Calculated properties

rhombohedral Si2Te3 (R-3m) by rev-vdW-DF2 -> magnetic moment per atom 0.00 μB/atom
orthorhombic BeAl3As3Te (Pmn21) by HSEsol -> magnetic moment per atom 0.00 μB/atom